TiOsCoGa [F-43m, No. 216] | hybrid DFT (HSE06) (remark: doubtful) | theoretical smallest direct gap: 0.689 eV
BaSrPb4As4 [P2/m, No. 10] | r²SCAN+rVV10 | density: 7.297 g/cm³ | mean distance to the nearest neighbour: 2.930 Å | lattice constant a: 7.500 Å | lattice constant b: 4.339 Å | lattice constant c: 9.784 Å | β of the conventional cell: 104.7 °
AlGa2PAs2 [I-4m2, No. 119] | DFT-LDA | elastic constant C13: 56.41 GPa | elastic constant C33: 124.0 GPa | elastic constant C44: 60.10 GPa | Poisson's ratio (Hill average): 0.248 | Vickers hardness (empirical estimate): 7.204 GPa | longitudinal speed of sound in a polycrystal: 5.630 km/s
ZrIrCuIn [F-43m, No. 216] | HSE03 | bulk modulus: 163 GPa